DFT results

According to r²SCAN+rVV10, the reaction MoCl5 → MoCl4* + Cl* at a full inhibitor layer of iodoethane (bound by EtI → C2H5* + I*; 1.7 per nm²) on clean TiN (100) facet (1.78 nm² cell) (remark: not checked against measurements; its electronic state is in doubt; the inhibitors move aside, over an unknown barrier) has an E_TS relative to the separated reactants of -4.48 eV, an activation barrier relative to the adsorbed state of 0.98 eV, a TS energy on the inhibited surface relative to that on the uninhibited surface, each at its best site of 1.15 eV and a reaction energy from the separated reactants to the adsorbed products of -5.31 eV.